Calculated properties

HSE06 hybrid DFT run on HfZr2Co3Zn3In3 [Imm2] finished: ZrCoZnIn–HfCoZnIn mixing energy (F-43m endmembers as reference) = -0.311 meV per atom